Simulation summary

- bond cleavage in HCHO* yielding HCO* and H* on the (0001) facet of Ru after preadsorption of 1.9 C5H4Et per nm², lateral cell area: 1.59 nm²: RPBE//rev-vdW-DF2 (remark: an adsorbed state may be short-lived) reverse barrier referenced to the products adsorbed separately 0.32 eV
- H transfer to the surface (SiH2Cl2* → SiHCl2* + H*) on the Si-terminated NbSi2(10-12) slab with a preadsorbed Br layer of 6.5 atoms nm⁻², lateral cell area: 1.53 nm²: rev-vdW-DF2 (remark: this method missed its lab check on clean surfaces' barriers; the surface itself rearranges; the layer rearranges into a higher form than its reference, and a lower one may exist) reverse barrier referenced to the products adsorbed separately 0.69 eV, transition-state energy relative to the gas-phase reactant 0.74 eV
- loss of one H atom from adsorbed IrH(PF3)4 to the Ir(111) surface, leaving Ir(PF3)4* and H*, at an oxygen precoverage of 5.0 atoms per nm², lateral cell area: 1.61 nm²: r2SCAN+rVV10//rev-vdW-DF2 (remark: the same calculation in rev-vdW-DF2 missed its lab check on clean surfaces' barriers; a pose with a barely broken bond is lower; an adsorbed state may be short-lived; the saddle is mainly another motion than the bond's breaking) reverse barrier referenced to the products adsorbed separately 0.81 eV
- SiH3Cl* dissociation to SiH3* + Cl* on the Co/Si termination of CoSi(100), Cl-precovered at 8.5 nm⁻², lateral cell area: 1.17 nm²: r2SCAN+rVV10//rev-vdW-DF2 (remark: the same calculation in rev-vdW-DF2 missed its lab check on clean surfaces' barriers; the surface itself rearranges; the layer rearranges into a higher form than its reference, and a lower one may exist; the saddle has no imaginary mode on a rigid slab; the slab's lower magnetic state isn't used) reverse barrier referenced to the products adsorbed separately 2.10 eV
- reaction Si2H6* → SiH3SiH2* + H* on Si-terminated IrSi(011) (axes b < a < c) precovered with 7.6 Si per nm², lateral cell area: 1.57 nm²: RPBE//rev-vdW-DF2 reverse barrier referenced to the products adsorbed separately 1.24 eV, transition-state energy relative to the gas-phase reactant 0.50 eV
- reaction SiH3CH3* → CH3* + SiH3* on Si-terminated C54-TiSi2(111) precovered with 8.8 Si per nm², lateral cell area: 1.36 nm²: RPBE//rev-vdW-DF2 reverse barrier referenced to the products adsorbed separately 2.37 eV, transition-state energy relative to the gas-phase reactant 2.00 eV
- dissociation of adsorbed SiH4 into adsorbed SiH3 and adsorbed H on Ni-terminated δ-Ni2Si(100), axes ordered b < a < c, at a PF3 precoverage of 2.9 nm⁻², lateral cell area: 1.05 nm²: r2SCAN+rVV10//rev-vdW-DF2 (remark: the same calculation in rev-vdW-DF2 missed its lab check on clean surfaces' barriers; the layer rearranges into a higher form than its reference, and a lower one may exist) reverse barrier referenced to the products adsorbed separately 0.30 eV
- SiH4* decomposition to SiH3* and H* on the (321) face of molybdenum carrying 1.8 acetylacetonate groups per square nanometer, 1.67 nm² cell, acac: acetylacetonate: r2SCAN+rVV10//rev-vdW-DF2 (remark: the same calculation in rev-vdW-DF2 missed its lab check on clean surfaces' barriers; the layer has a lower arrangement that the search missed) reverse barrier referenced to the products adsorbed separately 2.07 eV, transition-state energy relative to the gas-phase reactant -1.93 eV